First-principles data

At the TASK level, C on Ga's site with added H near the interface of Si3N4 on the polar faces of GaN (0.5 Å into the GaN from interface 1, the Ga face, (0001), of GaN against Si3N4) (remark: one site in one model; one charge is only metastable; includes a wider rearrangement of the stack; the same calculation in HSE06 missed its lab check) shows a transition level above valence band of GaN (-1/-2) of 3.22 eV. At the HSE06 hybrid DFT level, substitutional F on the N site near the interface of SiO2 on the polar faces of GaN (3.2 Å into the GaN from interface 1, the Ga face, (0001), of GaN against SiO2) (remark: one site in one model; a metastable level; its depth differs with its charge; this method missed its lab check) shows a transition level above valence band of GaN (+2/+1) of 2.72 eV and a transition level above valence band of GaN (+1/0) of 2.32 eV. At the TASK level, an N vacancy near the interface of Al2SiO5 on GaN(0001) (1.5 Å into the GaN from interface 1, the Ga face, (0001), of GaN against Al2SiO5, at a site bonded to 4 Ga) (remark: one site in one model; a metastable level in HSE06; the defect moves or rebonds away from this site; the same calculation in HSE06 missed its lab check) shows a transition level above valence band of GaN (+1/0) of 2.87 eV. According to r2SCAN meta-GGA, a near-interface O interstitial at Al2O3 on GaN(0001) (0.0 Å into the GaN from interface 2, the N face, (000-1), of GaN against Al2O3, bonded to 3 Ga at charge +2, bonded to 3 Al at charge -2) (remark: one site in one model; a metastable level in HSE06; not converged with the cell's size; the same calculation in HSE06 missed its lab check) has a transition level above valence band of GaN (0/-1) of 1.59 eV.